{"formula": "AlAuIn4As5P", "sg": "Cm", "case": "lattice fixed to that of In4GaAlAs5P", "xc": "DFT (PBE)", "mean NN distance [angstrom]": 2.551, "average distance from the Au site to its 4 nearest neighbors [angstrom]": 2.530}